Computed values

According to r²SCAN, Fr$_{3}$LaNb$_{2}$O$_{8}$ (francium lanthanum niobium oxide) (P-3m1, trigonal) has a number of 2p electrons per oxygen atom in filled states of 4.9 and an occupied O 2p band center relative to the valence band maximum of -1.16 eV.
At the r²SCAN level, Sr2PtZrO6 (Fm-3m) shows an electron effective mass for density of states calculations of 4.1 m₀, a conduction-band effective DOS at 300 K of 2.1e+20 per cm³, an energy offset of the second conduction band from the first of 0.00 eV, an effective mass (holes) of 1.9 m₀, a m$_{dh}$* of 10 m₀ and a N$_{V}$ (300 K) of 8.2e+20 per cm³.
According to r²SCAN, intermetallic La$_{4}$In (I4/m, tetragonal) has an ε′(633 nm) of -13 and an Im(ε) at 633 nm of 25.
According to r²SCAN, BaLaAl$_{2}$Ge (barium lanthanum aluminum germanide) (Cmcm, orthorhombic) has a number of 3p electrons per aluminum atom in filled states of 2.2, a centre of gravity of the occupied Al 3p states with respect to the Fermi energy of -2.27 eV, a number of 4s electrons per germanium atom in filled states of 1.5, a centre of gravity of the occupied Ge 4s states with respect to the Fermi energy of -8.21 eV, a number of 4p electrons per germanium atom in filled states of 3.6 and a centre of gravity of the occupied Ge 4p states with respect to the Fermi energy of -1.95 eV.
At the r2SCAN+rVV10 level, C$_{23}$H$_{32}$N$_{4}$ (P1, triclinic) shows a C–H nearest-neighbor distance of 1.08 Å, a C–N nearest-neighbor distance of 1.33 Å and a d$_{NN}$(C–C) of 1.35 Å.
According to r²SCAN, intermetallic FeZn$_{2}$Al (I4/mmm, tetragonal) has a R at λ = 450 nm of 62 %, a R at λ = 550 nm of 55 %, a R at λ = 633 nm of 53 % and a R at λ = 650 nm of 53 %.
According to r²SCAN, Hf$_{4}$SnSi (hafnium tin silicide) (P4/mcc, tetragonal) (remark: metallic, and in good metals electrons carry most of the heat) has a Pugh's ductility index (B/G) of 1.52, a longitudinal sound velocity of 4.62 km s⁻¹, a shear wave velocity of 2.74 km s⁻¹, a v$_{m}$ of 3.03 km s⁻¹, a θ$_{Debye}$ of 331 K and a minimum lattice contribution to the thermal conductivity of 0.76 W/(m·K).
At the r²SCAN level, CsBF4 (Pnma) shows a r2SCAN E$_{g}$ w/o SOC of 8.71 eV.
At the r²SCAN level, K3Hg11 (Immm) shows a ΔH$_{f}$ of -0.2 eV per atom.
At the r²SCAN level, Na$_{3}$Np$_{3}$SnS$_{8}$ (sodium neptunium tin sulfide) (R-3m, rhombohedral) shows a volume per atom of 25 Å3/atom.
At the r²SCAN level, intermetallic SrCaSn$_{6}$ (R-3m, rhombohedral) shows a mean Bader charge on strontium atoms of 1.34 e, a mean Bader charge on calcium atoms of 1.37 e and a mean Bader charge on tin atoms of -0.45 e.
At the r2SCAN+rVV10 level, Ac$_{3}$N$_{2}$Cl$_{3}$ (Cmcm, orthorhombic) shows a volume per atom of 24 Å3/atom.
At the r²SCAN level, Y$_{8}$C$_{3}$OSe$_{3}$ (R-3m, rhombohedral) shows an Y–C nearest-neighbor distance of 2.50 Å, an Y–O nearest-neighbor distance of 2.58 Å and an Y–Se nearest-neighbor distance of 2.87 Å.
At the r²SCAN level, intermetallic Ra$_{2}$Au (Pnnm, orthorhombic) shows a luminous transmittance of a 10 nm thick film of 44 %, a width of the hyperbolic region of 0.00 eV and an average interband ε₂ between 800 and 2500 nm of 24.
According to r2SCAN+rVV10, BaLa$_{2}$Se$_{4}$ (barium lanthanum selenide) (I-42d, tetragonal) has an occupied Se 4p band center relative to the valence band maximum of -1.75 eV.
According to r²SCAN, HfTi4Al (Cmmm) has a volume-normalised absorption cross-section of a small spherical particle in water over 400–700 nm of 13 μm²/μm³ and a volume-normalised absorption cross-section of a small spherical particle in water over 700–1350 nm of 4.1 μm²/μm³.